* freestanding ZrO₂ membrane with (011) faces and 7 cation layers, derived from the polar oIII polymorph (Pca2_1), polar c axis, bare surfaces: HSE06 on r²SCAN+rVV10 geometries (remark: not checked against measurements; includes the effect of the field from its faces' net charge; it may have no barrier to the lower form; only metastable) slab energy in excess of the bulk crystal divided by the total area of both surfaces 1.593 J/m2, relative energy ΔE referenced to monoclinic P21/c bulk 600.2 meV per cation
* freestanding HfO₂ membrane with (111) faces and 5 cation layers, derived from the polar oIII polymorph (Pca2_1), polar axis [001], NH occupying surface O sites at a coverage of 2 per 45 Å² on each face: PBEsol on r²SCAN+rVV10 geometries (remark: not checked against measurements; includes the effect of the field from its faces' net charge) excess energy normalised to surface area, averaged over both sides, taking the crystal and free NH₃ and H₂O at 0 K as zero 2.016 J/m2, energy with respect to the bulk monoclinic (P21/c) phase and isolated NH₃ and H₂O molecules at 0 K 625.3 meV per cation, substitution energy relative to the clean slab, per O replaced by NH, with NH₃ as reactant and H₂O as by-product (negative if exothermic) 0.833 eV
* freestanding Hf₀.₅Zr₀.₅O₂ membrane with (011) faces and 8 cation layers, derived from the polar oIII polymorph (Pca2_1), polar axis c, Hf and Zr in alternate planes, at +1.5% biaxial strain, bare, faces named by its polarization as cut: HSE06 on r²SCAN+rVV10 geometries (remark: not checked against measurements; the film left that phase as it relaxed, and what it became depends on the search) surface excess energy per unit area, averaged over both sides and referenced to the equally strained crystal 1.254 J/m2, E_rel (ref. bulk m-phase, P21/c, at zero strain) 461.1 meV per cation, vacuum level on the side the polarization points toward minus that on the opposite side 0.01 eV
* a free-standing (0001) film of 5 cation layers cut from wurtzite (P63mc) AlN, bare, faces named by its polarization as cut: PBEsol on r²SCAN+rVV10 geometries (remark: not checked against measurements; the film left that phase as it relaxed, and what it became depends on the search) slab energy in excess of the bulk crystal divided by the total area of both surfaces 2.662 J/m2, energy relative to bulk wurtzite (P63mc) 553.8 meV per cation, vacuum level on the side the polarization points toward minus that on the opposite side -0.04 eV